{"compound": "K2ICl", "space_group": "P4/mmm", "method": "PET-OMAD-S (machine-learned potential)", "mixing energy relative to KCl and KI in the Fm-3m structure [meV/atom]": 46.83}